DFT results

Q: What does r2SCAN+rVV10 give for the TiBr4 adsorption complex on OH-covered amorphous SiO2, with 4.1 OH groups/nm² (non-dissociative adsorption, θ = 0.69 nm⁻²) (remark: one small patch, and a learned potential made the glass; the surface is metastable, as it has a lower form)?
A: The shortest hydrogen bond (O-H···Br, from the surface's H to the acceptor) is 2.48 Å and the largest change in Br-Ti bond length on adsorption is 0.037 Å.